CuAl6Ge2 (P-62m)
functional: OFR2
average DOS within approximately ±0.2 eV of the Fermi level: 0.393 states/eV per atom

titanium ditelluride (Fd-3m)
functional: PET-OMAD-S (machine-learned potential)
remark: without LO-TO splitting
highest-frequency Γ mode without LO–TO splitting: 259 cm-1

Ca2PdIn (P4/mmm)
functional: DFT-PBEsol
frequency of the lowest Γ-point optical mode (negative values denote imaginary frequencies): 69.54 cm-1

In2Al2PBi3 (P-4m2)
functional: DFT (LDA)
atomic volume: 31 Å3/atom

ScTaO4 (I-4m2), -1.5% uniaxial strain along [001]
functional: DFT-PBEsol
energy relative to the unstrained structure: 1.348 meV atom⁻¹
uniaxial tensile stress (negative in compression): -1.955 GPa

Os3As2 (P-3m1), shear strain of +3% between the [0001] and [11-20] directions
functional: DFT-HSE06
frequency of the lowest Γ-point optical mode (negative values denote imaginary frequencies): 82.52 cm-1

In3VO4 (Imm2)
functional: DFT-HSE06
remark: doubtful
average electron effective mass: 0.40 m0

ordered In0.4Ga0.6P0.6As0.4 (R3m), (11-20) in-plane biaxial strain of +1.5%, no out-of-plane cell relaxation
functional: DFT-HSE06
theoretical minimum vertical band gap: 0.692 eV
energy relative to the unstrained structure: 5.730 meV atom⁻¹
mean in-plane normal stress in the tension-positive convention: 2.518 GPa

Fr2NaGaF6 (Fm-3m)
functional: DFT-PBEsol
Voigt–Reuss–Hill shear modulus: 16.27 GPa
isotropic Young's modulus in the Voigt–Reuss–Hill (VRH) scheme: 42.99 GPa
C11: 51.89 GPa
C12: 34.28 GPa
C44: 24.51 GPa

Cs3CuF6 (P-1), under an applied pressure of 6 GPa
functional: HISS
total magnetic moment per atom: 0.2 μ_B/atom

HfTaCu (P4/nmm)
functional: DFT-PBEsol
average DOS within approximately ±0.2 eV of the Fermi level: 0.808 states/eV per atom
Voigt–Reuss–Hill shear modulus: 63.64 GPa
isotropic Young's modulus in the Voigt–Reuss–Hill (VRH) scheme: 168.3 GPa
C11: 214.6 GPa
C12: 121.1 GPa
C13: 128.8 GPa

BaScGaTe4 (P-42m)
functional: DFT-PBEsol
Debye temperature ΘD from the average sound velocity: 139.0 K

Cs2AgF3 (Immm)
functional: DFT-r2SCAN
frequency of the lowest Γ-point optical mode (negative values denote imaginary frequencies): -96.91 cm-1
one-third of the trace of the high-frequency dielectric tensor: 2.612
orientationally averaged refractive index in the long-wavelength limit: 1.616

Zn5Cu4 (I4/mmm), under an applied pressure of 4 GPa
functional: SevenNet-l3i5 (machine-learned potential)
remark: doubtful: it relaxed to a cell whose proportions differ from the given one's by over 8%
atomic volume: 13 Å3/atom

ordered Hf0.5Zr0.5Mo (Fm-3m)
functional: PBEsol+DMFT
largest long-lived d-shell local moment in the paramagnetic state: 0.295 μ_B
maximum instantaneous local moment of a d shell: 1.810 μ_B
quasiparticle mass enhancement factor m*/mb: 1.138

NaCl-type magnesium selenide
functional: DFT-r2SCAN
atomic volume: 20 Å3/atom

antiperovskite Gd3AlC, -1.2% (001) biaxial strain
functional: DFT-PBEsol
total magnetic moment per atom: 4.2 μ_B/atom

VZr2CN2 (Imm2)
functional: DFT (LDA)
remark: doubtful: it includes the strain energy of another functional's geometry
formation energy per atom: -1.6 eV per atom

ordered Al0.5Ga1.5SiO5 (Pnn2)
functional: DFT-HSE06
theoretical bandgap: 5.7 eV

Li3Tl (Fm-3m)
functional: DFT-r2SCAN
average DOS within approximately ±0.2 eV of the Fermi level: 0.364 states/eV per atom
mean Fermi velocity ⟨vF⟩: 9.092 10⁵ m/s

rubidium dichloroiodide (R-3m)
functional: rMS-RPBEl
atomic volume: 43 Å3/atom

TaNb3CN3 (P4mm)
functional: PET-OMat-S (machine-learned potential)
formation energy per atom: -0.9 eV per atom

NbMo2Si6 (C222)
functional: DFT-PBEsol
average DOS within approximately ±0.2 eV of the Fermi level: 0.281 states/eV per atom
Voigt–Reuss–Hill shear modulus: 160.1 GPa
isotropic Young's modulus in the Voigt–Reuss–Hill (VRH) scheme: 382.6 GPa
Poisson's ratio (Voigt–Reuss–Hill average): 0.195
polycrystalline P-wave velocity: 8.284 km s⁻¹
transverse sound velocity vt of the polycrystalline aggregate: 5.101 km s⁻¹

Rh2CuGe (Fm-3m)
functional: DFT-PBEsol
atomic volume: 13 Å3/atom